Computed values

MnPd2Co3 (space group C2/m) by PBEsol → frequency of the lowest Γ-point optical mode (negative values denote imaginary frequencies) 104.5 cm^-1
Mg3HgS3Se (space group Amm2) by PBEsol → frequency of the lowest Γ-point optical mode (negative values denote imaginary frequencies) 34.71 cm^-1, orientationally averaged electronic relative permittivity ε_r,∞ 5.370, n_∞ (orientational average) 2.317
Ca4PbBi2O2 (space group Pmm2) by SevenNet-0+D3(BJ) (machine-learned potential) → frequency of the lowest Γ-point optical mode (negative values denote imaginary frequencies) 34.76 cm^-1
Rh2AuGe (space group Fm-3m) by PBEsol → frequency of the lowest Γ-point optical mode (negative values denote imaginary frequencies) 130.9 cm^-1
BaSrHf2O6 (space group Fm-3m) by SevenNet-l3i5 (machine-learned potential) → frequency of the lowest Γ-point optical mode (negative values denote imaginary frequencies) -107.8 cm^-1
CO2 (space group P4_2/mnm), P = 1 GPa by rVV10 → frequency of the lowest Γ-point optical mode (negative values denote imaginary frequencies) 116.4 cm^-1
ScAl2Ga2N5 (space group I-4m2) by MACE-MPA-0+D3(BJ) (machine-learned potential) → frequency of the lowest Γ-point optical mode (negative values denote imaginary frequencies) 121.2 cm^-1
chalcopyrite MgSiN2, +2.4% (001) biaxial strain by PBEsol → frequency of the lowest Γ-point optical mode (negative values denote imaginary frequencies) 264.2 cm^-1, orientationally averaged electronic relative permittivity ε_r,∞ 4.535, n_∞ (orientational average) 2.130, double refraction (n_e − n_o) 0.082
AlB4P5 (space group R3m) by PET-MAD-S 1.6 (machine-learned potential) → frequency of the lowest Γ-point optical mode (negative values denote imaginary frequencies) 99.51 cm^-1
Ca3Ga4Pb2 (space group C2/m) by PET-OMat-S (machine-learned potential) → frequency of the lowest Γ-point optical mode (negative values denote imaginary frequencies) 30.80 cm^-1
Cu6PbWSe8 (space group F-43m) by PET-OMAD-S (machine-learned potential) → frequency of the lowest Γ-point optical mode (negative values denote imaginary frequencies) 42.17 cm^-1
InB3Al4N8 (space group R3m) by PET-OMat-S (machine-learned potential) → frequency of the lowest Γ-point optical mode (negative values denote imaginary frequencies) 56.51 cm^-1
MnTaMoIr (space group F-43m) by PET-OMat-S (machine-learned potential) → frequency of the lowest Γ-point optical mode (negative values denote imaginary frequencies) 152.3 cm^-1
Y3Tl (space group Pm-3m) by PBEsol → frequency of the lowest Γ-point optical mode (negative values denote imaginary frequencies) 86.23 cm^-1
Zn2Hg3Te5 (space group I-4m2) by Stillinger-Weber (force field) → frequency of the lowest Γ-point optical mode (negative values denote imaginary frequencies) 29.54 cm^-1
Ag2AlBiO4 (space group P2/m) by SevenNet-0 (machine-learned potential) → frequency of the lowest Γ-point optical mode (negative values denote imaginary frequencies) 50.56 cm^-1